Simulation summary

| crystal | space group | case | functional | remark | result |
|---|---|---|---|---|---|
| WB₂ | R3̄m | - | OFR2 | - | density of states N(E) averaged over approximately E_F ± 0.4 eV 0.277 states/eV per atom |
| IrCo | Pnma | - | PBEsol+DMFT | - | theoretical E_g 0.0 eV |
| RbCdZrF₇ | Cmcm | Al_Cd center, substituted fraction x = 1/4 | DFT-r2SCAN | - | lattice parameter a 6.871 angstrom; b-axis lattice constant 11.01 angstrom; cell parameter along the c axis 8.442 angstrom; relative variation of the volume per atom -1.007 % |
| In₂Al₃P₃As₂ | Cm | Sn_P center (next to 4 Al), Sn doping level: 11.1% | DFT-PBEsol | doubtful | net spin magnetic moment per cell 0.277 Bohr magnetons; maximum local spin moment 0.044 Bohr magnetons |
| KLiCrO₄ | I4̄ | W_Cr center, substituted fraction x = 1/4 | HISS | - | theoretical widest DOS gap near the Fermi level E_F 5.499 eV; theoretical occupied-unoccupied gap 5.499 eV |
| InAl4As3Sb2 | Imm2 | - | DFT-HSE06 | - | lattice parameter a 4.214 angstrom; b-axis lattice constant 4.215 angstrom; cell parameter along the c axis 29.75 angstrom; mass per unit volume 4.343 g/cm3; mean NN distance 2.553 angstrom; shortest interatomic distance 2.490 angstrom |
| Zr6Mo3W | Amm2 | - | DFT-r2SCAN | - | density of states N(E) averaged over approximately E_F ± 0.4 eV 1.328 states/eV per atom; excess enthalpy over a mechanical mixture of I4/mmm Zr₃W₂ and I4/mmm Zr₃Mo₂ 0.076 meV/atom |
| HfVO₄ | Pmmm | (001) face, thickness t = 10.0 Å | DFT-PBEsol | - | theoretical E_g 0.0 eV |
| Zr₃VSe₈ | R3̄m | - | vdW-DF | - | magnetic moment per atom 0.1 μB per atom |
| IrCo₄Ni₂ | R3m | (112̄0) face, thickness t = 3.8 Å | DFT-r2SCAN | - | magnetic moment per atom 1.4 μB per atom |
| Ir₂NiCu₂Al₅ | Amm2 | Si_Al center (next to 6 Al, 6 Cu and 2 Ni), substituted fraction x = 1/20 | PBEsol+DMFT | - | largest long-lived d-shell local moment in the paramagnetic state 0.039 Bohr magnetons; largest equal-time local magnetic moment of any d shell 0.926 Bohr magnetons |
| In6Se5S | P3m1 | P substituting for S, 1 in 4 | r2SCAN+D3(BJ) | - | lattice parameter a 4.015 angstrom; cell parameter along the c axis 24.93 angstrom; average bond length at the dopant site (3 nearest neighbors) 2.520 angstrom; relative variation of the volume per atom -0.026 % |